crystal	symmetry	system	method	remark	result
Pt4Cu	R-3m	(10-11) surface, 7.1 Å film	PBEsol	-	density of states within about 0.2 eV of the Fermi level 1.518 states/eV per atom
CuPtBiS3	P212121	(001) surface, 18.7 Å film	HSE06	-	calculated band gap 1.6 eV
hexagonal Ba3 N3 Ru1	P63/m	-	MS1	-	calculated band gap 0.0 eV
monoclinic F5 K4 Rb1 (1 1 0) surface	C2/m	10.8 Å film	r2SCAN	-	surface energy 0.5 J/m2
tetragonal Cr7 V1	I4/mmm	-	PBEsol	-	formation energy 0.0 eV/atom
monoclinic Al1 Ba3 Bi4 Sc1	Cm	-	r2SCAN	-	formation energy -0.9 eV/atom
monoclinic B2 Cu1 O5 Ra1	C2	-	PBEsol	-	largest spin moment on one atom 0.595 μB
monoclinic Cd2 S2 Te1 Zn1 (0 1 0) surface	Cm	4.1 Å film	r2SCAN	-	electron affinity 3.4 eV
monoclinic Ba1 N1 Sn1 Sr2	P2/m	Rb_Ba defect, 1 in 6	HSE06	-	substitution energy 2.3 eV
NbNi2	P63/mmc	neutral Ni vacancy (site 1 of 2), 36-atom cell	SG4	-	density of states within about 0.4 eV of the Fermi level 1.325 states/eV per atom
orthorhombic Br4 Cs5 H1	Fmmm	Se_Br defect (site 2 of 2), 1 in 12	WC	doubtful: differences from other cells or methods may come from unequal k-meshes, smearings or other settings	largest spin moment on one atom 0.248 μB
C15 LaCo2	Fd-3m	-	PBEsol	-	volume 15 Å³/atom
tetragonal As2 Cs1 K1 Mg2	P4mm	-	r2SCAN	-	elastic constant C33 22.66 GPa; elastic constant C44 8.16 GPa; Poisson's ratio (Hill average) 0.224; longitudinal speed of sound in a polycrystal 3.424 km/s; transverse speed of sound in a polycrystal 2.043 km/s; elastic Debye temperature 217.8 K
CaMgP2Se6	R3	sheet, 2 layers	r²SCAN+rVV10	-	hole mass (harmonic mean over directions) 0.865 m_e
tetragonal Co2 Rh1 Sc3 (1 0 1) surface	P4/mmm	5.9 Å film	r2SCAN	-	largest spin moment on one atom 1.732 μB
cubic Ba1 In1 Mg1 Sr1	F-43m	-	r2SCAN	-	lattice constant a 8.407 Å